formula, symmetry, theory, result
Hg4 S7 Se1 Zn4, P3m1, PET-OMat-S (machine-learned potential), B_0 56 GPa
F6 Fe1 Rb1 Rh1, Imma, PBE+U, max. atomic spin moment m_s 3.790 μB